Relaxed structures from a DFT study of a Ge vacancy near the interface of pseudomorphic Si0.5Ge0.5 on Si(001)

They can include metastable forms and reference structures, such as a clean host or a free molecule. Learned potentials proposed many of the starting structures, and made any amorphous part.

A periodic cell (Ge59Si180, charge -1, net moment 1 μB), relaxed in HSE06:
239
Lattice="12.174 0 0 0 12.174 0 0 0 33.1968" pbc="T T T"
Ge 7.906 0.601 0.709
Si 11.581 1.827 0.672
Si 3.042 3.015 0.727
Si 6.667 4.262 0.682
Ge 10.331 5.471 0.673
Ge 1.826 6.671 0.718
Si 5.465 7.966 0.686
Ge 9.105 9.167 0.704
Ge 0.624 10.312 0.703
Si 4.27 11.576 0.73
Ge 0.017 0.033 2.105
Si 3.646 1.207 2.118
Ge 7.243 2.456 2.138
Ge 10.995 3.633 2.11
Si 2.408 4.805 2.103
Ge 6.064 6.11 2.059
Ge 9.77 7.322 2.133
Si 1.225 8.498 2.13
Si 4.901 9.764 2.093
Si 8.484 10.963 2.144
Si 1.851 0.614 3.511
Si 5.426 1.788 3.542
Ge 9.131 3.049 3.548
Si 0.63 4.268 3.525
Ge 4.21 5.48 3.497
Ge 7.884 6.736 3.543
Si 11.622 7.875 3.513
Ge 3.069 9.156 3.501
Si 6.682 10.362 3.524
Ge 10.334 11.548 3.522
Ge 1.218 2.43 4.942
Si 0.092 6.096 4.889
Si 3.584 7.292 4.901
Si 7.279 8.569 4.928
Ge 11.062 9.707 4.927
Si 2.399 10.987 4.894
Si 6.046 12.154 4.921
Ge 9.721 1.198 5.005
Ge 4.851 3.636 4.954
Ge 8.52 4.897 4.993
Si 7.825 0.603 6.331
Ge 10.467 5.489 6.344
Ge 5.418 7.913 6.28
Ge 9.165 9.082 6.317
Si 4.187 11.592 6.267
Si 11.596 1.743 6.385
Si 3.003 3.133 6.374
Si 6.691 4.24 6.36
Ge 1.738 7.006 6.399
Ge 0.785 10.083 6.441
Ge 3.6 1.241 7.73
Si 7.25 2.416 7.709
Si 11.033 3.601 7.712
Si 2.449 5.015 7.686
Ge 4.536 9.696 7.702
Ge 8.454 10.939 7.723
Si 0.011 12.059 7.734
Ge 6.158 6.106 7.754
Si 9.996 7.361 7.77
Si 1.762 0.598 9.145
Si 5.451 1.869 9.123
Ge 9.141 3.017 9.053
Ge 0.671 4.272 9.136
Si 4.263 5.485 9.125
Si 8.08 6.757 9.092
Ge 2.493 9.005 9.122
Ge 6.514 10.311 9.112
Si 10.341 11.509 9.119
Ge 11.974 8.054 9.179
Ge 6.067 0.05 10.543
Ge 9.729 1.168 10.519
Si 1.257 2.421 10.542
Si 4.818 3.659 10.503
Ge 8.534 4.887 10.483
Ge 3.589 7.287 10.544
Ge 7.3 8.501 10.533
Si 10.936 9.745 10.548
Si 2.33 10.968 10.514
Si 0.077 6.101 10.559
Ge 11.59 1.817 11.946
Si 3.045 3.045 11.936
Ge 6.663 4.234 11.913
Ge 10.378 5.52 11.917
Si 5.457 7.89 11.92
Si 9.116 9.189 11.929
Ge 4.176 11.577 11.914
Si 7.915 0.612 11.971
Si 1.835 6.596 12.002
Ge 0.546 10.414 11.975
Si 3.628 1.247 13.322
Si 7.322 2.426 13.339
Ge 9.672 7.351 13.345
Ge 1.205 8.487 13.318
Ge 4.878 9.723 13.316
Si 8.555 10.988 13.331
Si 12.134 0.019 13.411
Ge 10.953 3.67 13.384
Si 2.436 4.817 13.383
Ge 6.03 6.081 13.375
Ge 1.821 0.631 14.744
Ge 5.469 1.828 14.743
Si 9.086 3.071 14.748
Ge 6.728 10.382 14.746
Si 0.623 4.267 14.76
Si 4.213 5.442 14.792
Si 7.883 6.667 14.764
Ge 11.528 7.955 14.787
Ge 3.052 9.072 14.776
Si 10.331 11.572 14.757
Si 8.498 4.867 16.142
Si 6.073 0.007 16.175
Ge 9.702 1.233 16.151
Ge 1.209 2.47 16.2
Si 4.862 3.662 16.166
Ge 12.171 6.074 16.18
Si 3.646 7.247 16.185
Ge 7.303 8.496 16.174
Si 10.929 9.793 16.177
Ge 2.435 10.95 16.187
Si 6.685 4.266 17.525
Si 10.304 5.458 17.542
Si 7.871 0.607 17.556
Si 11.537 1.833 17.572
Si 3.073 3.06 17.568
Si 1.837 6.697 17.572
Si 5.445 7.894 17.555
Si 9.143 9.143 17.559
Si 0.569 10.357 17.559
Si 4.281 11.572 17.563
Si 12.155 0.007 18.922
Si 3.655 1.222 18.919
Si 7.285 2.444 18.905
Si 10.929 3.655 18.922
Si 2.438 4.872 18.93
Si 6.079 6.08 18.911
Si 9.736 7.301 18.903
Si 1.202 8.528 18.911
Si 4.859 9.732 18.912
Si 8.504 10.959 18.914
Si 1.818 0.614 20.27
Si 5.472 1.834 20.282
Si 9.108 3.043 20.279
Si 0.596 4.262 20.271
Si 4.26 5.48 20.286
Si 7.906 6.698 20.267
Si 11.557 7.904 20.272
Si 3.028 9.14 20.272
Si 6.684 10.34 20.276
Si 10.329 11.569 20.278
Si 6.079 -0.001 21.632
Si 9.722 1.218 21.64
Si 1.205 2.437 21.633
Si 4.862 3.655 21.646
Si 8.51 4.874 21.634
Si 12.168 6.085 21.637
Si 3.644 7.312 21.633
Si 7.297 8.518 21.636
Si 10.943 9.736 21.629
Si 2.423 10.963 21.634
Si 7.901 0.606 22.999
Si 11.554 1.827 22.994
Si 3.03 3.046 22.996
Si 6.689 4.265 23.001
Si 10.339 5.478 22.994
Si 1.82 6.698 22.995
Si 5.469 7.916 22.996
Si 9.123 9.128 22.996
Si 0.595 10.349 22.99
Si 4.251 11.569 22.993
Si 12.162 0.001 24.354
Si 3.642 1.22 24.353
Si 7.297 2.435 24.357
Si 10.948 3.653 24.356
Si 2.426 4.872 24.356
Si 6.077 6.09 24.359
Si 9.732 7.303 24.357
Si 1.207 8.525 24.353
Si 4.861 9.743 24.353
Si 8.513 10.954 24.357
Si 1.816 0.612 25.712
Si 5.469 1.827 25.713
Si 9.124 3.041 25.717
Si 0.6 4.266 25.716
Si 4.252 5.478 25.717
Si 7.907 6.695 25.718
Si 11.557 7.915 25.718
Si 3.034 9.133 25.711
Si 6.686 10.346 25.715
Si 10.338 11.565 25.717
Si 6.078 0 27.071
Si 9.733 1.217 27.08
Si 1.211 2.44 27.075
Si 4.863 3.652 27.076
Si 8.515 4.867 27.078
Si 12.167 6.091 27.08
Si 3.641 7.307 27.072
Si 7.296 8.521 27.076
Si 10.947 9.74 27.08
Si 2.426 10.961 27.07
Si 7.901 0.608 28.433
Si 11.563 1.827 28.436
Si 3.038 3.047 28.436
Si 6.689 4.256 28.437
Si 10.341 5.477 28.438
Si 1.82 6.702 28.44
Si 5.468 7.908 28.43
Si 9.118 9.132 28.44
Si 0.604 10.353 28.433
Si 4.251 11.568 28.43
Si 0.006 0.004 29.798
Si 3.645 1.219 29.795
Si 7.293 2.428 29.799
Si 10.954 3.65 29.799
Si 2.435 4.876 29.798
Si 6.074 6.082 29.793
Si 9.724 7.301 29.796
Si 1.212 8.533 29.797
Si 4.861 9.737 29.783
Si 8.512 10.962 29.798
Si 11.553 7.919 31.144
Si 6.677 10.352 31.149
Si 10.348 11.575 31.147
Si 1.832 0.605 31.168
Si 5.463 1.828 31.163
Si 9.123 3.035 31.152
Si 0.614 4.256 31.154
Si 4.257 5.48 31.17
Si 7.893 6.693 31.156
Si 3.046 9.135 31.156
Si 9.758 1.224 32.517
Si 1.232 2.435 32.527
Si 4.844 3.646 32.537
Si 8.476 4.849 32.503
Si 12.171 6.091 32.486
Si 3.665 7.319 32.521
Si 7.273 8.524 32.504
Si 10.95 9.749 32.496
Si 2.473 10.959 32.53
Si 6.056 12.169 32.516

A periodic cell (Ge59Si180, charge -3, net moment 1 μB), relaxed in HSE06:
239
Lattice="12.174 0 0 0 12.174 0 0 0 33.1968" pbc="T T T"
Ge 7.931 0.587 0.729
Si 11.591 1.816 0.682
Si 3.054 3.015 0.732
Si 6.683 4.263 0.684
Ge 10.351 5.476 0.695
Ge 1.839 6.669 0.736
Si 5.474 7.966 0.705
Ge 9.13 9.159 0.729
Ge 0.638 10.305 0.72
Si 4.282 11.565 0.749
Ge 0.028 0.025 2.122
Si 3.659 1.208 2.121
Ge 7.258 2.455 2.135
Ge 11.012 3.625 2.117
Si 2.423 4.8 2.115
Ge 6.079 6.104 2.067
Si 4.9 9.754 2.126
Ge 9.812 7.326 2.175
Si 1.244 8.496 2.155
Si 8.522 10.954 2.176
Si 1.869 0.612 3.516
Si 5.445 1.787 3.537
Ge 9.141 3.047 3.548
Si 0.64 4.267 3.536
Ge 4.224 5.483 3.509
Ge 7.903 6.731 3.548
Si 6.702 10.356 3.532
Si 11.671 7.874 3.574
Ge 3.07 9.143 3.553
Ge 10.379 11.512 3.579
Ge 1.228 2.425 4.943
Si 0.151 6.079 4.929
Si 3.565 7.255 4.942
Si 7.301 8.563 4.933
Si 2.401 11.007 4.918
Si 6.07 12.159 4.917
Ge 9.733 1.201 5.007
Ge 4.861 3.625 4.955
Ge 8.533 4.892 5
Ge 11.155 9.698 5.035
Si 7.838 0.609 6.333
Ge 10.473 5.515 6.344
Ge 5.432 7.897 6.271
Ge 9.181 9.09 6.332
Si 4.223 11.578 6.257
Si 11.582 1.809 6.387
Si 3.027 3.073 6.379
Si 6.696 4.236 6.362
Ge 1.761 6.96 6.506
Ge 0.873 10.188 6.601
Ge 3.616 1.199 7.732
Si 7.25 2.415 7.712
Si 11.019 3.641 7.718
Si 2.47 4.939 7.661
Ge 4.554 9.683 7.683
Ge 8.464 10.949 7.728
Si 12.166 12.162 7.735
Ge 6.141 6.093 7.757
Si 9.964 7.359 7.785
Ge 2.347 9.054 8.897
Si 5.45 1.867 9.125
Ge 9.136 3.021 9.056
Ge 0.675 4.275 9.132
Si 4.241 5.477 9.122
Si 8.055 6.746 9.091
Ge 6.517 10.311 9.097
Si 10.347 11.527 9.12
Si 1.753 0.631 9.153
Ge 11.926 8.031 9.177
Ge 3.516 7.349 10.438
Si 2.297 10.947 10.449
Ge 6.06 0.043 10.539
Ge 9.715 1.169 10.525
Si 4.81 3.661 10.502
Ge 8.516 4.883 10.488
Ge 7.278 8.497 10.527
Si 10.912 9.739 10.537
Si 1.252 2.439 10.551
Si 0.054 6.094 10.557
Ge 11.584 1.814 11.945
Si 3.039 3.053 11.939
Ge 6.648 4.229 11.916
Ge 10.368 5.505 11.915
Si 5.397 7.883 11.864
Si 9.094 9.194 11.921
Ge 0.537 10.407 11.948
Ge 4.141 11.562 11.871
Si 7.901 0.611 11.975
Si 1.834 6.607 11.966
Si 3.614 1.233 13.3
Si 7.308 2.423 13.341
Ge 6.003 6.095 13.349
Ge 9.661 7.35 13.331
Ge 1.195 8.483 13.298
Ge 4.857 9.717 13.284
Si 8.539 10.985 13.331
Si 12.126 0.006 13.397
Ge 10.94 3.662 13.387
Si 2.427 4.834 13.369
Ge 1.811 0.626 14.732
Ge 5.451 1.819 14.734
Si 0.618 4.27 14.749
Si 7.864 6.668 14.743
Ge 6.703 10.378 14.73
Si 10.323 11.567 14.749
Si 9.074 3.065 14.751
Si 4.202 5.446 14.783
Ge 11.519 7.955 14.773
Ge 3.04 9.069 14.76
Ge 9.694 1.226 16.148
Si 8.483 4.87 16.132
Si 6.06 0.001 16.169
Ge 1.204 2.47 16.189
Si 4.85 3.66 16.154
Ge 12.161 6.074 16.172
Si 3.637 7.249 16.178
Ge 7.291 8.495 16.161
Si 10.922 9.789 16.17
Ge 2.427 10.946 16.179
Si 6.674 4.263 17.516
Si 10.294 5.456 17.533
Si 5.437 7.891 17.549
Si 9.133 9.14 17.549
Si 7.862 0.6 17.55
Si 11.533 1.83 17.564
Si 3.066 3.059 17.562
Si 1.828 6.697 17.567
Si 0.563 10.354 17.554
Si 4.27 11.569 17.56
Si 12.151 0.006 18.917
Si 3.648 1.221 18.915
Si 7.279 2.441 18.897
Si 10.923 3.653 18.916
Si 2.432 4.872 18.925
Si 6.072 6.076 18.905
Si 9.728 7.299 18.897
Si 1.197 8.527 18.908
Si 4.854 9.73 18.908
Si 8.498 10.954 18.91
Si 1.813 0.612 20.269
Si 5.468 1.832 20.278
Si 9.104 3.038 20.274
Si 0.591 4.259 20.267
Si 4.255 5.478 20.284
Si 7.901 6.694 20.263
Si 11.551 7.902 20.269
Si 3.025 9.136 20.27
Si 6.68 10.336 20.274
Si 10.325 11.565 20.275
Si 9.721 1.216 21.637
Si 1.203 2.435 21.632
Si 4.86 3.652 21.645
Si 8.508 4.87 21.632
Si 12.165 6.083 21.636
Si 3.642 7.31 21.634
Si 7.295 8.514 21.635
Si 10.942 9.733 21.628
Si 2.422 10.961 21.634
Si 6.077 12.171 21.631
Si 7.901 0.603 22.999
Si 11.553 1.824 22.995
Si 3.03 3.043 22.997
Si 6.688 4.261 23.001
Si 10.338 5.474 22.994
Si 1.818 6.695 22.995
Si 5.469 7.912 22.997
Si 9.122 9.124 22.996
Si 0.595 10.346 22.991
Si 4.251 11.566 22.994
Si 3.645 1.218 24.356
Si 7.299 2.432 24.359
Si 10.95 3.65 24.359
Si 2.428 4.87 24.358
Si 6.08 6.087 24.361
Si 9.734 7.3 24.359
Si 1.209 8.522 24.355
Si 4.864 9.74 24.355
Si 8.515 10.951 24.358
Si 12.165 12.172 24.356
Si 1.82 0.609 25.716
Si 5.473 1.824 25.718
Si 9.127 3.038 25.722
Si 0.603 4.262 25.721
Si 4.255 5.474 25.721
Si 7.91 6.691 25.722
Si 11.56 7.911 25.721
Si 3.038 9.13 25.715
Si 6.69 10.344 25.719
Si 10.341 11.561 25.721
Si 9.74 1.213 27.085
Si 1.218 2.436 27.081
Si 4.87 3.649 27.083
Si 8.52 4.863 27.084
Si 12.172 6.088 27.085
Si 3.647 7.303 27.078
Si 7.302 8.518 27.08
Si 10.953 9.737 27.084
Si 2.434 10.957 27.076
Si 6.085 12.171 27.078
Si 7.91 0.605 28.442
Si 11.571 1.823 28.443
Si 3.047 3.042 28.445
Si 6.696 4.253 28.447
Si 10.347 5.473 28.445
Si 1.827 6.698 28.446
Si 5.476 7.905 28.437
Si 9.125 9.128 28.445
Si 0.612 10.349 28.438
Si 4.261 11.562 28.44
Si 0.016 -0.001 29.805
Si 3.657 1.214 29.805
Si 7.304 2.425 29.812
Si 10.964 3.647 29.807
Si 2.444 4.872 29.806
Si 6.084 6.081 29.803
Si 9.733 7.299 29.805
Si 1.222 8.53 29.805
Si 4.873 9.733 29.795
Si 8.522 10.957 29.807
Si 1.844 0.599 31.178
Si 5.476 1.819 31.179
Si 9.136 3.034 31.165
Si 0.624 4.251 31.165
Si 4.267 5.479 31.178
Si 7.904 6.693 31.169
Si 11.564 7.915 31.154
Si 3.056 9.131 31.166
Si 6.692 10.346 31.164
Si 10.36 11.567 31.156
Si 9.772 1.216 32.525
Si 1.242 2.428 32.537
Si 4.856 3.645 32.542
Si 8.496 4.853 32.516
Si 0.012 6.089 32.498
Si 3.676 7.317 32.535
Si 7.289 8.522 32.528
Si 10.964 9.743 32.509
Si 2.484 10.954 32.543
Si 6.073 12.159 32.538
